{"formula": "low-density a-InGaZnO4 model with ρ = 4.75 g·cm⁻³", "case": "O atom (bonded to 2 In and 1 Ga; 3.87 Å from the defect) at an O vacancy holding one H (charge +1; as H on metal; the missing O was bonded to 2 In and 1 Ga; nearest metals Ga at 1.8 Å, In at 2.3 Å, In at 2.4 Å, Ga at 3.3 Å and Zn at 3.4 Å)", "xc": "r²SCAN", "remark": "such values missed their lab check; a learned potential made the glass", "¹⁷O quadrupole coupling C_Q (eQV_zz/h) [MHz]": 5.02, "EFG asymmetry parameter η": 0.81}
{"formula": "amorphous InGaZnO_x (In/Ga/Zn molar ratio 2/1/2)", "case": "O atom (bonded to 3 In and 1 Zn; 2.60 Å from the defect) at an O vacancy holding one H (charge -1; as H on metal; the missing O was bonded to 3 In and 1 Ga; nearest metals Ga at 1.6 Å, In at 2.2 Å, In at 2.4 Å, In at 2.5 Å and Ga at 3.4 Å)", "xc": "r²SCAN", "remark": "such values missed their lab check; a learned potential made the glass; the structure isn't a minimum in HSE06; it may ionize in a larger cell; metals trap two of the electrons, and in HSE06 such forms are almost never as stable as charge +1", "¹⁷O quadrupole coupling C_Q (eQV_zz/h) [MHz]": -1.61, "EFG asymmetry parameter η": 0.37}
{"formula": "amorphous InGaZnO_x (In/Ga/Zn molar ratio 2/1/1)", "case": "O atom (bonded to 2 In and 2 Zn at 1.96 to 2.22 Å), no defects, quench #1", "xc": "HSE06 on r²SCAN geometries", "remark": "such values missed their lab check; a learned potential made the glass", "¹⁷O quadrupole coupling C_Q (eQV_zz/h) [MHz]": -3.22}
{"formula": "amorphous In-Ga-Zn oxide (In:Ga:Zn = 1:1:2)", "case": "O atom (neighbours Ga at 1.92 Å (which has 4 O), Zn at 1.97 Å (4 O), Zn at 1.99 Å (4 O), Zn at 2.05 Å (4 O); 2.48 Å from the defect) at an O vacancy (charge +2; the missing O was bonded to 1 In and 3 Zn; nearest metals Zn at 2.0 Å, Zn at 2.0 Å, Zn at 2.3 Å, In at 2.4 Å and In at 3.3 Å)", "xc": "LAK on r²SCAN geometries", "remark": "such values missed their lab check; a learned potential made the glass; includes a lasting rearrangement of the glass", "¹⁷O quadrupole coupling C_Q (eQV_zz/h) [MHz]": 2.01, "EFG asymmetry parameter η": 0.86}
{"formula": "amorphous InGaZnO_x (In/Ga/Zn molar ratio 4/2/3)", "case": "O atom (bonded to 3 In and 1 Ga; 3.95 Å from the defect) at interstitial H (charge -1; as a hydroxyl; nearest metals Zn at 2.6 Å, In at 2.6 Å, In at 2.7 Å, Ga at 2.8 Å and Ga at 3.1 Å)", "xc": "HSE06 on r²SCAN geometries", "remark": "such values missed their lab check; a learned potential made the glass; it may ionize in a larger cell; metals trap two of the electrons, and in HSE06 such forms are almost never as stable as charge +1", "¹⁷O quadrupole coupling C_Q (eQV_zz/h) [MHz]": 3.31}
{"formula": "amorphous In-Zn-O with In:Zn = 1:2", "case": "O atom (bonded to 2 In and 1 Zn; 3.98 Å from the defect) at an O vacancy (charge 0; the missing O was bonded to 1 In and 3 Zn; nearest metals In at 1.9 Å, Zn at 2.0 Å, Zn at 2.5 Å, Zn at 2.6 Å and Zn at 3.3 Å)", "xc": "HSE06 on r²SCAN geometries", "remark": "such values missed their lab check; a learned potential made the glass; the structure isn't a minimum in HSE06; includes a lasting rearrangement of the glass", "¹⁷O quadrupole coupling C_Q (eQV_zz/h) [MHz]": 5.50}
{"formula": "amorphous InGaZnO_x (In/Ga/Zn molar ratio 1/3/2)", "case": "O atom (bonded to 1 In and 2 Ga at 1.85 to 2.15 Å), no defects, quench #3", "xc": "r²SCAN", "remark": "such values missed their lab check; a learned potential made the glass", "¹⁷O quadrupole coupling C_Q (eQV_zz/h) [MHz]": 4.45, "EFG asymmetry parameter η": 0.69}
{"formula": "amorphous In-Ga-O with In:Ga = 2:1", "case": "O atom (bonded to 3 In and 1 Ga at 1.87 to 2.26 Å), no defects, quench #1", "xc": "HSE06 on r²SCAN geometries", "remark": "such values missed their lab check; a learned potential made the glass", "¹⁷O quadrupole coupling C_Q (eQV_zz/h) [MHz]": -3.02}
{"formula": "amorphous Ga-Zn oxide (Ga:Zn = 1:2)", "case": "O atom (bonded to 1 Ga and 2 Zn; to 2 Ga and 2 Zn without the defect; 3.02 Å from the defect) at an O vacancy holding two H (charge 0; as two H on metals; the missing O was bonded to 2 Ga and 1 Zn; nearest metals Ga at 1.8 Å, Zn at 2.0 Å, Zn at 2.5 Å, Zn at 2.6 Å and Zn at 3.5 Å)", "xc": "r²SCAN", "remark": "such values missed their lab check; a learned potential made the glass; includes a lasting rearrangement of the glass", "¹⁷O quadrupole coupling C_Q (eQV_zz/h) [MHz]": 3.06, "EFG asymmetry parameter η": 0.18}
{"formula": "amorphous In-Ga-O with In:Ga = 3:1", "case": "O atom (bonded to 3 In and 1 Ga at 1.85 to 2.22 Å), no defects, quench #3", "xc": "r²SCAN", "remark": "such values missed their lab check; a learned potential made the glass", "¹⁷O quadrupole coupling C_Q (eQV_zz/h) [MHz]": 1.89, "EFG asymmetry parameter η": 0.55}
{"formula": "amorphous In-Zn-O with In:Zn = 1:3", "case": "O atom (bonded to 4 Zn; 3.37 Å from the defect) at interstitial H (charge +1; as a hydroxyl; nearest metals Zn at 2.5 Å, Zn at 2.5 Å, Zn at 2.6 Å, Zn at 2.6 Å and Zn at 2.6 Å)", "xc": "r²SCAN", "remark": "such values missed their lab check; a learned potential made the glass; includes a lasting rearrangement of the glass", "¹⁷O quadrupole coupling C_Q (eQV_zz/h) [MHz]": 4.41, "EFG asymmetry parameter η": 0.26}
{"formula": "amorphous Ga-Zn-O with Ga:Zn = 1:1", "case": "O atom (bonded to 1 Ga and 3 Zn at 1.89 to 2.06 Å), no defects, quench #1", "xc": "HSE06 on r²SCAN geometries", "remark": "such values missed their lab check; a learned potential made the glass", "¹⁷O quadrupole coupling C_Q (eQV_zz/h) [MHz]": 1.67}